r2SCAN+rVV10 run on Na3Ce3GeS8 (space group R-3m) finished: S 3p electron count per atom (filled states) = 4.7, occupied S 3p band center relative to the Fermi level = -2.52 eV
r2SCAN+rVV10 run on KNaYCl5 (space group C2/c) finished: Na NQCC (absolute value) = 1.70 MHz, highest zero-field quadrupole resonance frequency of the Na nuclei = 0.863 MHz, EFG Vzz (Y) = 4.82 ×10²¹ V/m², asymmetry parameter of the electric field gradient at Y = 0.71